DFT results

Within HSE06, interstitial H near the interface of Al2SiO5 on GaN(0001) (3.9 Å into the GaN from interface 1, the Ga face, (0001), of GaN against Al2SiO5, bonded to 1 N at charge +1, bonded to 3 Ga at charge -1) (remark: one site in one model; a metastable level; the H stays a proton, with its electrons on the stack's own atoms; its depth differs with its charge; this method missed its lab check; includes rebonding) is found to have a vertical charge transition level above the GaN VBM (charge -1 → 0) of 1.05 eV, a Franck-Condon shift in the final state of the -1 → 0 charge transition of 1.11 eV and a mass-weighted displacement ΔQ between charge states 0 and -1 of 6.0 amu^½ Å.
A metal with a share of the trapped electrons at interstitial H (charge -1; with two electrons trapped on metals) in amorphous In-Zn-O with In:Zn = 1:2 was studied in HSE06 ΔSCF on r²SCAN geometries (remark: not checked against measurements; a learned potential made the glass; without the cell's charged background, about 0.2 eV higher per unit of positive charge; most sites may ionize in a larger cell; most sites include a lasting rearrangement of the glass; most sites are probably less stable than at charge +1), where its In 3d ⟨ΔE_b⟩ over 32 In sites (zero at the mean In binding energy of the film without defects) equals -0.44 eV, its In 3d BE shift vs. the defect-free film's In mean (lowest of 32 In sites) equals -1.01 eV, its In 3d core-level shift (CLS) from the mean In 3d BE of the defect-free film, maximum across the 32 sites that are In equals 0.27 eV, its mean In 3d core-level binding-energy shift over the 12 sites bonded to 3 O (relative to the In mean in the defect-free film) equals -0.33 eV, its mean In 3d core-level binding-energy shift over the 16 sites bonded to 4 O (relative to the In mean in the defect-free film) equals -0.53 eV and its mean In 3d core-level binding-energy shift over the 4 sites bonded to 5 O (relative to the In mean in the defect-free film) equals -0.38 eV.
An O atom (bonded to 3 In; 3.04 Å from the defect) at interstitial H (charge -1; as H on metal; nearest metals In at 1.7 Å, In at 2.2 Å, In at 2.6 Å, In at 2.8 Å and In at 2.9 Å) in amorphous In2O3 was studied in HSE06 on r²SCAN geometries (remark: such values missed their lab check; a learned potential made the glass; usually not the lowest form at this charge), where its ¹⁷O NMR quadrupolar coupling parameter C_Q equals 5.64 MHz.
Within r2SCAN, an O atom (neighbours Ga at 1.80 Å (which has 4 O), Ga at 1.80 Å (4 O); 2.68 Å from the defect) at an O vacancy with one H 3.2 Å away (charge -1; as H on metal; the missing O was bonded to 3 Ga; the metals nearest to the vacant site are Ga at 1.6 Å, In at 1.8 Å, Ga at 2.1 Å, Ga at 3.1 Å and Ga at 3.4 Å) in amorphous In-Ga-O with In:Ga = 1:5 (remark: such values missed their lab check; a learned potential made the glass; metals trap two of the electrons, and in HSE06 such forms are almost never as stable as charge +1) is found to have a ¹⁷O NMR quadrupolar coupling parameter C_Q of 5.31 MHz and an asymmetry η_Q of the quadrupole coupling tensor of 0.86.
An Al atom (bonded to 2 C and 2 Cl) of intact adsorbed [AlMe2Cl]2 on α-cristobalite SiO2(101) with 4.9 Q³ silanols/nm² (coverage 0.61 per nm²) was studied in r²SCAN ΔSCF on r²SCAN+rVV10 geometries (remark: not checked against measurements; partly dissociated, with a bond stretched by over 18%), where its core-level Al 2p3/2 binding-energy shift (relative to Al bonded to 2 C and 2 Cl in gaseous [AlMe2Cl]2) equals -0.83 eV, its initial-state part of the Al 2p3/2 shift (relative to Al bonded to 2 C and 2 Cl in gaseous [AlMe2Cl]2) equals -0.18 eV and its final-state (screening) part of the Al 2p3/2 shift (relative to Al bonded to 2 C and 2 Cl in gaseous [AlMe2Cl]2) equals -0.65 eV.
Within PBEsol ΔSCF on r²SCAN+rVV10 geometries, a surface Al atom (bonded to 3 O, and to C of the adsorbate; 0.4 Å above the adsorbate-free surface's top heavy atom) beside intact adsorbed CH2 on pristine α-Al2O3(0001) (coverage 0.73 per nm²) is found to have a ΔBE(Al 2p3/2) vs. the substrate peak of -0.22 eV.
Within PBEsol ΔSCF on r²SCAN+rVV10 geometries, a C atom (in C9H17N2Zr; bonded to 3 H and N; one of 4 alike) of the adsorbed product of the step O-H* + ZrCp(NMe2)3 → O-Zr(C5H5)(NMe2)2* + HNMe2 on hydroxylated β-Ga2O3(010) at a terminal OH coverage of 5.8 nm⁻² and a bridging OH coverage of 5.8 nm⁻² (coverage 0.73 per nm²) (remark: its lab check passed, but had no case like this; the product may have lower forms) is found to have an E_B(C 1s) (adsorbate-free surface E_vac = 0, calibrated to one experimental line) of 290.30 eV.
A Ga atom (neighbours O at 1.83, 1.87 and 1.89 Å; nearest metal Zn at 2.75 Å; 1.82 Å from the defect) with the most spin in its sphere at an O vacancy (charge +1; the missing O was bonded to 2 Ga and 1 Zn; nearest metals Ga at 1.8 Å, Zn at 1.9 Å, Ga at 2.2 Å, Ga at 2.7 Å and Zn at 3.3 Å) in amorphous Ga-Zn-O with Ga:Zn = 2:1 was studied in LAK on r²SCAN geometries (remark: a learned potential made the glass; this form is never the stable one in HSE06), where its local s spin magnetization inside the PAW sphere equals 0.117 electrons, its α minus β p-electron population in the atom's PAW sphere equals 0.116 electrons and its on-site d spin population (PAW sphere) equals 0.008 electrons.
Within HSE06 on r²SCAN+rVV10 geometries, Zn-Ge co-doped wurtzite AlN with 16.7% Zn and 16.7% Ge on the cation sites (stress-free, one quasi-random Al32Zn8Ge8N48 cell) (remark: this method missed its lab check) is found to have a calculated band-gap energy (counting any defect levels) of 3.21 eV.
Within PBEsol, an adsorbed rhenium cluster of 2 atoms on clean distorted cubic TaN(100) (remark: a soft, vacancy-free slab, unlike the real crystal; the same calculation in r2SCAN+rVV10 missed its lab check; reactions weren't searched for, so a lower one may exist) is found to have a relative energy of the surface-bond-cleaving geometry versus the lowest-lying intact geometry of -1.07 eV.
Within PBEsol on rescaled r²SCAN geometries, a freestanding 0.43-nm-thick (100)-oriented thin film of tungsten nitride (W2N) in #141 (2 atomic layers) (remark: not checked against measurements) is found to have a formation energy per atom relative to the parent bulk crystal at 0 K of 0.756 eV/atom and an effective surface energy γ_eff at 0 K (excess energy per nominal area) of 2.17 J m-2.
Within rev-vdW-DF2, outward diffusion of P at the TiN(100) surface (1.4 P atoms/nm², from its most stable site 2.15 to 4.3 Å deep to that on the surface) (remark: not checked against measurements; metastable, as a structure with a displaced host atom lies over 1 eV lower; the saddle leads to a state with a displaced host atom; not the effective barrier, as the route passes a lower minimum that would trap the atom) is found to have a saddle-point energy relative to the initial site, ZPE not included of 0.46 eV.
An O atom (neighbours Zn at 1.95 Å (which has 4 O), In at 2.09 Å (6 O), In at 2.11 Å (6 O)) in amorphous In-Zn-O with In:Zn = 2:1 (defect-free, quenched sample 2, 1 eV broadening, energy scale calibrated to ZnO's measured peak) was studied in r²SCAN with a full core hole (remark: not checked against measurements; a learned potential made the glass), where its X-ray absorption cross-section σ at O K-edge peak 1 of 5 equals 0.85 Mb, its maximum cross-section σ_max of O K-edge absorption peak 2 of 5 equals 0.66 Mb, its σ_abs at the 3rd of 5 O K-edge peaks equals 0.69 Mb, its O K-edge XAS intensity at the top of peak 4 of 5 (as a cross section) equals 0.57 Mb and its O K-edge XAS intensity at the top of peak 5 of 5 (as a cross section) equals 0.44 Mb.
A C atom (in C9H21HfO3; bonded to H, O and 2 C; one of 3 alike) of the adsorbed product of the step O-H* + Hf(OiPr)4 → O-Hf(OiPr)3* + iPrOH on OH-terminated m-HfO2(-111) (terminal OH: 2.3 nm⁻², bridging OH: 2.3 nm⁻²) (coverage 0.76 per nm²) was studied in HSE06 ΔSCF on r²SCAN+rVV10 geometries (remark: not checked against measurements; the product may have lower forms), where its core-level C 1s binding-energy shift (relative to C bonded to H, O and 2 C in gaseous Hf(OiPr)4) equals 0.05 eV.
Within BEEF-vdW on rev-vdW-DF2 geometries, an ordered monolayer of the amine C18H39N (R-NH2 → RNH2*, R = octadecyl) on (111) face of bare iridium (5.24 molecules per nm², 1 per cell) (remark: not checked against measurements) is found to have a work function Φ of the uncoated substrate of 5.72 eV.
Within DD-r²SCAN, Sb_{Zr} in monoclinic ZrO2 (net spin 0 μB at charge +1 and 1 μB at charge 0) (remark: one charge is never the lowest (negative U); from an extrapolated curve; such barriers missed their lab check, and real ones can be far lower) is found to have a classical electron capture barrier at charge +1 from the configuration coordinate diagram of 0.08 eV.
Si migration by the vacancy mechanism in RhAl in Pm-3m (starting from Si on Rh's site and a vacancy of Rh, whose lowest pair has Si moved to Al's site, rich limits set by the pure elements or spontaneous vacancies, ignoring other compounds) was studied in PBEsol on r²SCAN geometries (remark: the same calculation in r2SCAN missed its lab check; an upper bound; diffusion in real samples may be far faster), where its activation energy of diffusion with equilibrium vacancies, Rh-rich equals 4.71 eV and its activation energy of diffusion with equilibrium vacancies, Al-rich equals 2.77 eV.
Within r2SCAN, diffusion of the pair of substitutional Mn and a vacancy on Si sites in bulk fluorite NiSi2 (remark: not checked against measurements) is found to have a migration energy of 1.41 eV.
The etch step *TiF + HF(g) → *TiF-F + H (on 1 O) (HF splitting its H-F bond) on fluorinated (110) facet of rutile-phase TiO2 bearing 5.2 terminally bonded and 5.2 bridge-bonded fluorine atoms per nm² (1.15 nm² cell) was studied in r²SCAN+rVV10 (remark: not checked against measurements; sensitive to the slab's thickness; the surface is metastable, as it has a lower form), where its E(TS) − E(adsorbed state) equals 1.16 eV, its transition state energy with respect to the separated reactants equals 0.86 eV, its energy barrier for the back reaction equals 0.23 eV and its overall barrier height, max(E_j − E_i) for state j after state i equals 1.16 eV.
the surface reaction SiH3Cl* → SiH3* + Cl* on CoSi (100), Co/Si-terminated, carrying 1.9 Cp per nm² beforehand (1.56 nm² cell) was studied in harmonic transition-state theory on r²SCAN+rVV10//rev-vdW-DF2 (remark: the same calculation in rev-vdW-DF2 missed its lab check on clean surfaces' barriers; it may split as it lands; the barrier may be too high, as the path starts above the reactants' lowest state; the slab's lower magnetic state isn't used), where its log10 k_fwd (s⁻¹) at 200 °C equals 6.4, its log10 k_fwd (s⁻¹) at 300 °C equals 7.5 and its log10 k_fwd (s⁻¹) at 400 °C equals 8.3.
Within HSE06, Ru on Al's site in wurtzite AlN in P63mc (charge -1, spin 1, about C3v symmetry, nucleus: Ru with 4 N at 2.11 to 2.13 Å, part of the defect and with the most spin) (remark: transition-metal guests' couplings missed their lab check; the ground state is unsure; the orbital term is left out, and may be large) is found to have a weakest principal component of the ruthenium-101 hyperfine interaction of 23.2 MHz, an A(¹⁰¹Ru) principal component of intermediate magnitude of 23.2 MHz, a principal component of the ruthenium-101 hyperfine interaction with the greatest magnitude of 113 MHz and a core-polarisation contribution to A_iso(Ru-101) of 17.2 MHz.
Within DD-r²SCAN, the (Mg_{Ga}–Li_{Ga}) defect complex in gallium nitride (GaN) (net spin 1 μB at charge -2 and 0 μB at charge -3) (remark: the pair isn't bound at some charges; such values missed their lab check) is found to have a vertical photoluminescence energy for electron capture at charge -2 of 0.61 eV, a Franck-Condon photoionization energy for electron release from charge -3 of 2.14 eV, a vertical emission energy for radiative hole capture at charge state -3 of 1.55 eV and an E_opt (vertical), hole photoionization to the valence band from charge -2 of 3.08 eV.
Within TASK on r²SCAN geometries, 3C-SiC (F-43m) with S on 1.56% of the Si sites (7.6×10²⁰ cm⁻³) (periodic array of neutral dopants, at the undoped r2SCAN lattice, site symmetry -43m, no spin-orbit coupling) (remark: the same calculation in HSE06 missed its lab check; another form is close in energy, and other methods may prefer it) is found to have an electron optical mass (pristine host, rigid-band model, same carrier concentration) of 0.348 m_0 and an unscreened free-carrier plasma energy from rigid filling of the undoped host's conduction bands to the same electron concentration of 2.45 eV.
Within r2SCAN, a Zn atom (bonded to 4 O and 1 H; to 5 O without the defect; 2.17 Å from the defect) at an O vacancy holding one H (charge -1; as H on metal; the missing O was bonded to 1 In and 2 Zn; nearest metals Zn at 1.2 Å, In at 1.8 Å, Zn at 2.0 Å, Zn at 3.2 Å and Zn at 3.3 Å) in amorphous phase of In-Ga-Zn-O with 2:1:3 cation stoichiometry (remark: such values missed their lab check; a learned potential made the glass; it may ionize in a larger cell; metals trap two of the electrons, and in HSE06 such forms are almost never as stable as charge +1) is found to have a C_Q(⁶⁷Zn) of 10.9 MHz and an asymmetry η_Q of the quadrupole coupling tensor of 0.61.
an IrO2(110)/PbTiO3(001)/IrO2(110) capacitor (P4mm film, O-terminated electrodes) under short-circuit conditions (11 cation planes thick, ending in TiO2, rutile IrO2 strained to fit the film, abrupt single-domain model) was studied in r²SCAN+rVV10 (remark: not checked against measurements), where its min. principal electrode strain for lattice matching to the film (tensile > 0) equals -3.5 % and its first principal strain ε_1 of the electrode lattice-matched to the film (tension positive) equals -3.5 %.
Within PBEsol on HSE06 geometries, Cd_{Mg} in magnesium oxide (MgO) (charge +1, spin 1/2, about D2h symmetry, nucleus: O with 5 Mg at 2.12 to 2.16 Å and 1 Cd at 2.14 Å, with the most spin, mean of 2 alike) is found to have an isotropic ¹⁷O HFCC of -16.9 MHz, an A_dip(¹⁷O) (A∥ = A_iso + 2A_dip) of -27.6 MHz, a C_Q(¹⁷O) of -4.65 MHz and a Voronoi spin population of the atom of 0.174 electrons.
antipolar orthorhombic (Pbca) ZrO2 co-doped with 12.5 cat.% Sc and 6.25 cat.% W (stress-free, one quasi-random Zr26Sc4W2O64 cell) was studied in r²SCAN+rVV10, where its average Bader charge of Sc equals 2.14 e, its average Bader charge of Zr equals 2.69 e, its average Bader charge of W equals 3.13 e and its average Bader charge of O equals -1.32 e.
An O atom (neighbours Ga at 1.84 Å (which has 4 O), In at 2.09 Å (5 O), Ga at 2.19 Å (5 O)) in amorphous In-Ga-O with In:Ga = 1:1 (defect-free, quenched sample 8, 1 eV broadening, energy scale calibrated to ZnO's measured peak) was studied in r²SCAN with a full core hole (remark: such values missed their lab check; a learned potential made the glass), where its X-ray absorption onset E_onset at the O K edge (0.25 Mb criterion) equals 531.43 eV, its centre of gravity of the oxygen K-edge X-ray absorption spectrum over 528–548 eV equals 538.75 eV, its O K-edge NEXAFS peak position (1st of 5) equals 533.8 eV, its O K-edge NEXAFS peak energy (2nd peak out of 5) equals 535.8 eV, its photon energy at the 3rd of 5 O K-edge absorption maxima equals 538.0 eV and its O K-edge XAS peak position (4th of 5 peaks) equals 540.4 eV.
Within r²SCAN+rVV10//rev-vdW-DF2, the reaction Al(N(CH3)2)(Me-amd)* → Al(N(CH3)2)* + Me-amd* on Al/Cu-terminated θ-CuAl2(101) (Me-amd: N,N'-dimethylacetamidinate) (remark: this method puts whole depositions too far uphill) is found to have a reaction energy at infinite separation of the adsorbed species of 0.45 eV.
Within r2SCAN, Ti diffusion along the coincidence interface of Ru(0001) with Ti-terminated TiN(111) (matched at 16:13 surface cells, rotated by 13.9°, TiN strained by 0.3% and 0.3%) (remark: this method missed its lab check; an idealized interface) is found to have an energy penalty for substitutional occupancy by Ti relative to its most stable state there of 0.00 eV and an energy of the Ti_Ru–v_Ru pair above the most favourable Ti configuration there of 1.63 eV.
Within LAK on r²SCAN geometries, an O atom (bonded to 1 In, 2 Ga and 1 Zn; 3.05 Å from the defect) at interstitial H (charge +1; as a hydroxyl; nearest metals Zn at 2.3 Å, Zn at 2.4 Å, Zn at 2.5 Å, Zn at 2.6 Å and In at 2.8 Å) in amorphous phase of In-Ga-Zn-O with 1:3:6 cation stoichiometry (remark: such values missed their lab check; a learned potential made the glass; includes a lasting rearrangement of the glass) is found to have a ¹⁷O NMR quadrupolar coupling parameter C_Q of -2.45 MHz.
Within DD-PBE0 on HSE06 geometries, the (Ge_{Si}–C_{Si}) defect complex in beta-Si3N4 (charge -1, spin 1/2, about C1 symmetry, nucleus: Si with 4 N at 1.72 to 1.74 Å, 2.49 Å from the atom with the most spin) is found to have a Voronoi spin population of the atom of 0.034 electrons.